Simulation summary

crystal	space group	system	theory	remark	volume [Å³ per atom]
ordered PbCdS1.5Te0.5	R3m	-	DFT-r2SCAN	-	31.8
FeTi2	I4/mmm	+1.5% biaxial strain in the (110) plane	DFT-PBEsol	-	13.9
Al2FeV3C2	P3m1	-	DFT-r2SCAN	-	11.6
ScLuC3N6	Cm	-	DFT-PBEsol	-	11.3
Li8AuCu	I4_1/a	-1% biaxial strain in the (001) plane	r2SCAN+SOC	-	15.7
Mn3Fe7	P3m1	-	MACE-MPA-0 (machine-learned potential)	-	10.4
Zn5Cd	P-62m	-	BEEF-vdW	-	17.2
PbHg2MgTe4	R3m	-	DFT-r2SCAN	-	37.9
Mo5NbTiTa	I4mm	-	DFT-r2SCAN	-	16.1
GaAl4P4Bi	R3m	-	DFT-PBEsol	-	22.2
C2H12Ga2N2	P2_1/c	at 2 GPa	rVV10	-	8.4
CuCo3NbTa	R3m	-	DFT-r2SCAN	doubtful: a missing or small moment may come from starting with too little spin, or none	12.6